With MEAM (force field), we obtain for MnFe7 (Fm-3m, No. 225) (cell parameters taken from MnNi7) (remark: without LO-TO splitting) a highest zone-center phonon frequency of 298 cm⁻¹.

With PET-OMat-S (machine-learned potential), we obtain for ScPt5Al2 (I4/mmm, No. 139) (remark: without LO-TO splitting) a highest zone-center phonon frequency of 346 cm⁻¹.

With DFT (r2SCAN), we obtain for Rh2In3 (P-3m1, No. 164) (remark: without LO-TO splitting) a highest zone-center phonon frequency of 195 cm⁻¹.

With vdW-DF3-opt1, we obtain for MgHf3N4 (Pm-3m, No. 221) (remark: without LO-TO splitting) a highest zone-center phonon frequency of 549 cm⁻¹.